DFT results

Formula  Space group  Case  Functional  Remark  Result
monoclinic ZrO2  P21/c  Sc on Zr's site next to Sc on Zr's site, charge -1, spin 1/2, about C1 symmetry, nucleus: Sc with 7 O at 2.06 to 2.35 Å, part of the defect, 2.19 Å from the atom with the most spin  PBEsol on HSE06 geometries  this charge is never the stable one  net spin on the atom (in its Voronoi cell) -0.009 electrons
theta-Al2O3  C2/m  vacancy of O next to a vacancy of O, charge +1, spin 1/2, on the O site with 3 Al at a mean 1.83 Å and the O site with 3 Al at a mean 1.79 Å, about C1 symmetry, nucleus: Al with 2 O at 1.78 to 1.81 Å, with the most spin  DD-PBE0 on HSE06 geometries  this charge is never the stable one  net spin on the atom (in its Voronoi cell) 0.291 electrons
wurtzite AlN  P63mc  Ge on Al's site next to a vacancy of N, charge -1, spin 1/2, about Cs symmetry, nucleus: Al with 4 N at 1.89 to 1.90 Å, 3.27 Å from the atom with the most spin, mean of 2 alike  PBEsol on HSE06 geometries  this charge is never the stable one  net spin on the atom (in its Voronoi cell) 0.007 electrons
diamond cubic Si  -  gold–chromium defect pair (Au<sub>Si</sub>–Cr<sub>i</sub>), charge -1, spin 2, about Cs symmetry, nucleus: Au with 4 Si at 2.32 to 2.48 Å and 1 Cr at 2.59 Å, part of the defect, 2.59 Å from the atom with the most spin  DD-PBE0 on HSE06 geometries  sensitive to the k-mesh  net spin on the atom (in its Voronoi cell) -0.080 electrons
4H-SiC  P63mc  P on Si's site next to vanadium (V, which isn't a vacancy) on Si's site, 4H polytype, charge +1, spin 1/2, on the quasi-cubic site of Si and the quasi-cubic site of Si, about C1 symmetry, nucleus: Si with 4 C at 1.87 to 1.89 Å, 3.1 Å from the atom with the most spin  DFT-HSE06  -  net spin on the atom (in its Voronoi cell) 0.009 electrons; net s spin on the atom (in its PAW sphere) 0.003 electrons; net p spin on the atom (in its PAW sphere) 0.005 electrons
β-N<sub>4</sub>Si<sub>3</sub>  -  substitutional silver impurity at the silicon site, charge -1, spin 1, about Cs symmetry, nucleus: Si with 4 N at 1.69 to 1.74 Å, 3.19 Å from the atom with the most spin, mean of 2 alike  PBEsol on HSE06 geometries  -  net spin on the atom (in its Voronoi cell) 0.011 electrons
monoclinic HfO2  P21/c  F on O's site next to La on Hf's site, charge +1, spin 1/2, on the O site with 3 Hf at a mean 2.08 Å, about C1 symmetry, nucleus: Hf with 7 O at 2.02 to 2.28 Å, 3.92 Å from the atom with the most spin  DD-PBE0 on HSE06 geometries  -  net spin on the atom (in its Voronoi cell) 0.005 electrons
cubic diamond (C)  -  silicon-vacancy complex (Si<sub>C</sub>–V<sub>C</sub>), charge +1, spin 1/2, about C2h symmetry, nucleus: Si with 6 C at 1.98 to 2.00 Å, part of the defect, 1.98 Å from the atom with the most spin  DFT-HSE06  -  net spin on the atom (in its Voronoi cell) 0.013 electrons; net s spin on the atom (in its PAW sphere) -0.011 electrons; net p spin on the atom (in its PAW sphere) -0.026 electrons; net d spin on the atom (in its PAW sphere) 0.050 electrons